Computed values

Ti6Ga2N (I4/mmm); MACE-MPA-0 (machine-learned potential) (remark: doubtful); longitudinal speed of sound in a polycrystal 6.170 km/s; transverse speed of sound in a polycrystal 3.101 km/s; elastic Debye temperature 419.8 K
HfZrCS (R3m); vdW-DF-cx; energy of formation -1.5 eV/atom